Calculated properties

At the ωB97X-D3(BJ) level, the transition state of the gas-phase silylation Ni(dmap)2 + Si2H6 → Ni(SiH3)(dmap) + SiH3OCH(CH2N(CH3)2)(CH3) (singlet path; dmap: 1-dimethylamino-2-propoxide) (remark: spin-contaminated) shows a d(Ni–O) of the breaking bond of 1.93 Å, a Mayer bond order of the breaking Ni–O bond of 0.83, a r_Si–Si (bond being broken) of 2.47 Å, a breaking Si···Si Mayer bond order of 0.76, a r(Ni–Si) for the bond being formed of 2.57 Å and a Mayer's bond order for the nascent nickel-silicon bond of 0.34.